Task: estimate the HSE result for As on Si's site next to interstitial H in 4H-SiC (space group P63mc) (on the hexagonal site of Si, net spin 0 μB at charge +2 and 1 μB at charge +1, in a metastable form at charge +1) (remark: one charge is never the lowest (negative U); the pair isn't bound at some charges).
Answer: configuration coordinate displacement ΔQ for the +2/+1 transition 1.61 amu^½ Å and largest atomic displacement between the +2 and +1 charge states 1.05 Å

Q: What does HISS give for interstitial N (N_{i}) in wurtzite aluminium nitride (spin state with total moment 0 μB for defect charge +3 and 1 μB for defect charge +2)?
A: The configuration coordinate displacement ΔQ for the +3/+2 transition is 3.17 amu^½ Å and the largest atomic displacement between the +3 and +2 charge states is 0.48 Å.